triclinic Ca₅Ge₃O₁₁ (P1̄), Oᵢ defect, in the growth that favours it most; r2SCAN with HSE06 band edges; energy of formation for net charge +2 with the electron chemical potential at the VBM 1.21 eV; energy of formation for net charge +1 with the electron chemical potential at the VBM 1.08 eV; energy of formation for net charge 0 with the electron chemical potential at the VBM 1.78 eV; energy of formation for net charge -1 with the electron chemical potential at the VBM 4.23 eV; energy of formation for net charge -2 with the electron chemical potential at the VBM 6.96 eV
antifluorite Na₂S (Fm3̄m), Mg_Na defect; hybrid DFT (HSE06); (0/+) defect level above the top of the valence band 3.42 eV; (0/+) defect level below the bottom of the conduction band 0.11 eV
zinc-blende ZnO(100) surface, terminated by a half layer of Zn over O; DFT (r2SCAN); directionally averaged tensile surface stress -1.0 N/m
tetragonal BaIn₄(101) surface (I4/mmm), terminated by Ba over In and, on the other side, terminated by In over In and In; DFT (r2SCAN); average surface energy 0.63 J/m^2; directionally averaged mean tensile surface stress f 0.7 N/m
monoclinic Li₂Cu₂TeO₆(101̄) surface (C2/m), terminated by O over 2 O, from the bulk band edges; hybrid DFT (HSE06); IP 7.2 eV
cubic GaAs, V_Ga-Be_Ga associate; hybrid DFT (HSE06) (remark: Be_Ga–v_Ga can rearrange into a lower defect); (2-/-) defect level above the top of the valence band 0.44 eV; (2-/-) defect level below the bottom of the conduction band 0.91 eV; (3-/2-) defect level above the top of the valence band 0.65 eV; (3-/2-) defect level below the bottom of the conduction band 0.70 eV; (4-/3-) defect level above the top of the valence band 1.25 eV; (4-/3-) defect level below the bottom of the conduction band 0.10 eV
hexagonal MnPtGa(101̄0) surface (P6₃/mmc), terminated by 2 Mn over PtGa and, on the other side, terminated by PtGa over PtGa; DFT (r2SCAN); average surface energy 1.74 J/m^2; directionally averaged mean tensile surface stress f 1.3 N/m
monoclinic PaSbSe₄ (C2/m); r2SCAN+rVV10; depth of the monolayer conduction band minimum below the vacuum level 4.88 eV; layer height h from lowest to highest nucleus 3.05 Å; layer strain upon isolation from the bulk 0.0 %; centre-to-centre layer separation in the crystal 6.09 Å; minimum interlayer atom–atom distance 3.81 Å